First-principles data

* C14H18BrNO3 (space group P-1): r2SCAN+rVV10 field gradient Vzz (N) -9.67 ×10²¹ V/m², field gradient's asymmetry (N) 0.28, quadrupole coupling size (N) 4.78 MHz, highest NQR line (N) 3.92 MHz, field gradient Vzz (Br) 72.5 ×10²¹ V/m², field gradient's asymmetry (Br) 0.05
* orthorhombic CsH2F (space group Pmmn): hybrid DFT (HSE06) calculated band gap 6.66 eV